compound, space group, system, theory, remark, result
HfPt2S3Se3, -, "N_S (site 2 of 3) in a sheet, site fraction 1/9", TM, doubtful: it includes the strain energy of another functional's geometry, substitution energy 3.09 eV
NbRuNiAl, "F-43m, cubic", "(110) surface, 10.7 Å thick", SG4, -, work function 4.35 eV
Hf3Co2CuAu2, "Ama2, orthorhombic", -, hybrid DFT (HSE06), -, density of states within about 0.4 eV of the Fermi level 0.457 states/eV per atom
Li2NiO3, C2/m, -, hybrid DFT (HSE06), -, calculated widest gap near the Fermi level 2.971 eV; calculated gap between filled and empty levels 2.971 eV